{"formula": "Pd1 Y3 Zn8", "sg": "R3m", "xc": "DFT (r2SCAN)", "nearest neighbours (Zn–Zn) [Å]": 2.61, "nearest neighbours (Y–Pd) [Å]": 2.93, "nearest neighbours (Y–Zn) [Å]": 3.01}
{"formula": "Cl3 Ga1 Na1", "sg": "P2₁/c", "xc": "r²SCAN+rVV10", "nearest neighbours (Ga–Cl) [Å]": 2.24, "nearest neighbours (Na–Cl) [Å]": 2.76}
{"formula": "Cs2 Ge1 Mg1 S4", "sg": "Fddd", "xc": "r²SCAN+rVV10", "nearest neighbours (Ge–S) [Å]": 2.23, "nearest neighbours (Mg–S) [Å]": 2.42, "nearest neighbours (Cs–S) [Å]": 3.58}
{"formula": "Ni2ZnSn", "sg": "Fm-3m", "xc": "DFT (r2SCAN)", "nearest neighbours (Ni–Sn) [Å]": 2.59, "nearest neighbours (Ni–Zn) [Å]": 2.59}
{"formula": "Bi1 Pd1 Pt5", "sg": "P4/mmm", "xc": "DFT (r2SCAN)", "nearest neighbours (Pd–Pt) [Å]": 2.74, "nearest neighbours (Pt–Pt) [Å]": 2.74, "nearest neighbours (Pt–Bi) [Å]": 2.83}
{"formula": "B6 Fe12 Y1", "sg": "R-3m", "xc": "DFT (r2SCAN)", "nearest neighbours (Fe–B) [Å]": 2.05, "nearest neighbours (Y–B) [Å]": 3.01}
{"formula": "Cu1 Sb1 Se3 Tl1", "sg": "P2₁/m", "xc": "r²SCAN+rVV10", "nearest neighbours (Cu–Se) [Å]": 2.44, "nearest neighbours (Sb–Se) [Å]": 2.79, "nearest neighbours (Tl–Se) [Å]": 3.25}
{"formula": "Fe3PtAs8", "sg": "P2/m", "xc": "DFT (r2SCAN)", "nearest neighbours (Fe–As) [Å]": 2.32, "nearest neighbours (Pt–As) [Å]": 2.50}
{"formula": "Ba3 O9 U1 Y2", "sg": "P-3m1", "xc": "DFT (r2SCAN)", "nearest neighbours (U–O) [Å]": 2.08, "nearest neighbours (Y–O) [Å]": 2.18, "nearest neighbours (Ba–O) [Å]": 2.90}
{"formula": "Ni1 O6 Ra2 W1", "sg": "Fm-3m", "xc": "r²SCAN+U", "nearest neighbours (W–O) [Å]": 1.94, "nearest neighbours (Ni–O) [Å]": 2.17, "nearest neighbours (Ra–O) [Å]": 2.91}
{"formula": "ZnSn2Br6", "sg": "C2/c", "xc": "r²SCAN+rVV10", "nearest neighbours (Zn–Br) [Å]": 2.41, "nearest neighbours (Sn–Br) [Å]": 2.72}
{"formula": "Li1 Np3 Rb3 Se8", "sg": "R-3m", "xc": "r²SCAN+rVV10", "nearest neighbours (Np–Se) [Å]": 2.81, "nearest neighbours (Li–Se) [Å]": 2.91, "nearest neighbours (Rb–Se) [Å]": 3.37}